DFT results

compound; space group; method; net magnetic moment [μB/atom]
Tl2PbPaBr8; P2/m, No. 10; r2SCAN+rVV10; 0.08